Compound & Symmetry & Functional & Result \\
\hline
LaOsIrB2 & C2/c & r²SCAN & mass density 11.73 g/cc; decomposition energy ΔE$_{d}$ (compound minus competing phases) -37 meV per atom; cohesion energy 7.03 eV per atom; electronic density of states at the Fermi level N(E$_{F}$) 0.21 per eV per atom \\
Sc$_{4}$(SO$_{3}$)(SO$_{4}$)$_{5}$ & P1 & r²SCAN & mass density 2.54 g/cc; decomposition energy ΔE$_{d}$ (compound minus competing phases) 29 meV per atom; cohesion energy 5.23 eV per atom \\
CsNa$_{4}$Au & I4/mcm & r²SCAN & mass density 2.69 g/cc; decomposition energy ΔE$_{d}$ (compound minus competing phases) 20 meV per atom; cohesion energy 1.52 eV per atom; electronic density of states at the Fermi level N(E$_{F}$) 0.39 per eV per atom \\
ZrPtP & P6$_{3}$/mmc & r²SCAN & mass density 10.25 g/cc; decomposition energy ΔE$_{d}$ (compound minus competing phases) 99 meV per atom; cohesion energy 6.10 eV per atom; electronic density of states at the Fermi level N(E$_{F}$) 0.48 per eV per atom \\
K$_{2}$TeI$_{6}$ & Fm$\bar{3}$m & r²SCAN+rVV10 & mass density 4.18 g/cc; decomposition energy ΔE$_{d}$ (compound minus competing phases) 41 meV per atom; cohesion energy 2.25 eV per atom \\
ThTe$_{2}$Se & Cmcm & HSEsol & mass density 8.32 g/cc; decomposition energy ΔE$_{d}$ (compound minus competing phases) 132 meV per atom \\
BeZrN$_{2}$ & P3m1 & r²SCAN & mass density 5.00 g/cc; cohesion energy 6.14 eV per atom \\
Rb$_{2}$NiPdF$_{6}$ & Fm$\bar{3}$m & r²SCAN+U & mass density 5.10 g/cc; decomposition energy ΔE$_{d}$ (compound minus competing phases) 2 meV per atom \\
LiAlSe2 (lithium aluminum selenide) & Pna2_1 & r²SCAN+rVV10 & mass density 3.47 g/cc; decomposition energy ΔE$_{d}$ (compound minus competing phases) -91 meV per atom; cohesion energy 3.94 eV per atom \\
K$_{2}$CrTiN$_{4}$ & I$\bar{4}$ & GGA-PBE & mass density 2.92 g/cc; decomposition energy ΔE$_{d}$ (compound minus competing phases) 14 meV per atom; cohesion energy 4.71 eV per atom \\
K2Lu5Au3O10 & R3m & r²SCAN+rVV10 & mass density 9.29 g/cc; decomposition energy ΔE$_{d}$ (compound minus competing phases) 69 meV per atom; cohesion energy 5.93 eV per atom \\
Li$_{2}$NiF$_{6}$ & P4$_{2}$/mnm & r²SCAN+U & mass density 3.50 g/cc; decomposition energy ΔE$_{d}$ (compound minus competing phases) 9 meV per atom \\
Li$_{2}$RhB & P6$_{3}$/mmc & r²SCAN & mass density 3.82 g/cc; decomposition energy ΔE$_{d}$ (compound minus competing phases) 162 meV per atom; cohesion energy 3.92 eV per atom; electronic density of states at the Fermi level N(E$_{F}$) 0.30 per eV per atom \\
TiNi$_{2}$ZnSb$_{2}$ & P$\bar{4}$m2 & GGA-PBE & mass density 7.45 g/cc; decomposition energy ΔE$_{d}$ (compound minus competing phases) -63 meV per atom; cohesion energy 3.97 eV per atom; electronic density of states at the Fermi level N(E$_{F}$) 0.08 per eV per atom \\
YAuSn & R3m & r²SCAN+rVV10 & mass density 9.39 g/cc; decomposition energy ΔE$_{d}$ (compound minus competing phases) 41 meV per atom; cohesion energy 4.80 eV per atom; electronic density of states at the Fermi level N(E$_{F}$) 0.11 per eV per atom \\
NaZnMnI5 & R3 & r²SCAN & mass density 3.24 g/cc; decomposition energy ΔE$_{d}$ (compound minus competing phases) 116 meV per atom; cohesion energy 2.34 eV per atom \\